DFT results

With r2SCAN with HSE06 band edges, we obtain for a ReSi3 electrode on Al2O3 (remark: a learned potential made the glass; doubtful) a Schottky barrier height for holes of 4.18 eV. With r2SCAN with HSE06 band edges, we obtain for an Ir3Zr electrode on Al2O3 (remark: a learned potential made the glass; doubtful) a Schottky barrier height for holes of 4.02 eV. With r2SCAN with HSE06 band edges, we obtain for a NbZn electrode on SiO2 (remark: a learned potential made the glass; doubtful) a Schottky barrier height for holes of 5.25 eV. With r2SCAN with hybrid band edges, we obtain for CaTiO3 on top of 4H-SiC (remark: a learned potential made the glass) a VBM of 4H-SiC relative to CaTiO3 of 2.74 eV. Calculations on an Al3Ta electrode on HfO2 with r2SCAN with HSE06 band edges (remark: a learned potential made the glass; doubtful) yield a Schottky barrier height for holes of 4.30 eV. Calculations on Os3Lu on amorphous SiO2 with r2SCAN with HSE06 band edges (remark: a learned potential made the glass; doubtful) yield a Schottky barrier height for holes of 5.56 eV. Calculations on an Au3Ba electrode on ZrO2 with r2SCAN with HSE06 band edges (remark: a learned potential made the glass; doubtful) yield a Schottky barrier height for holes of 4.29 eV. Calculations on VTe2/single-layer Bi2Se3 with r2SCAN+rVV10 with HSE06 band edges (remark: this method failed a lab check: a barrier's change between two contacts, against spectra) yield a Schottky barrier height for holes of 1.37 eV. With r2SCAN with HSE06 band edges, we obtain for a W3Zr electrode on ZrO2 (remark: a learned potential made the glass; doubtful) a Schottky barrier height for holes of 4.13 eV. With r2SCAN with HSE06 band edges, we obtain for a LaTi electrode on Al2O3 (remark: a learned potential made the glass; doubtful) a Schottky barrier height for holes of 5.03 eV. With r2SCAN with hybrid band edges, we obtain for amorphous Al0.6Ta0.4O1.9 on 4H-SiC (remark: a learned potential made the glass) a VBM of 4H-SiC relative to Al0.6Ta0.4O1.9 of 2.58 eV. Calculations on a RhTi electrode on ZrO2 with r2SCAN with HSE06 band edges (remark: a learned potential made the glass; doubtful) yield a Schottky barrier height for holes of 3.89 eV. With r2SCAN+rVV10 with HSE06 band edges, we obtain for Y2BiO2(001) (I4/mmm) on top of Pb2ZrTiO6(100) (I4mm) [perovskite (110)] (remark: this method failed a lab check: a barrier's change between two metals on one substrate) a Schottky barrier height for holes of 3.13 eV. Calculations on TiN(110)/single-layer Bi2Te3 with r2SCAN+rVV10 with HSE06 band edges (remark: this method failed a lab check: a barrier's change between two contacts, against spectra) yield a Schottky barrier height for holes of 1.54 eV. With r2SCAN with HSE06 band edges, we obtain for MgPt on amorphous HfO2 (remark: a learned potential made the glass; doubtful) a Schottky barrier height for holes of 4.08 eV. With r2SCAN+rVV10 with HSE06 band edges, we obtain for Pt2Si(112) (I4/mmm) on top of Bi2Se3(0001) (R-3m) (remark: this method failed a lab check: a barrier's change between two metals on one substrate) a Schottky barrier height for holes of 0.970 eV.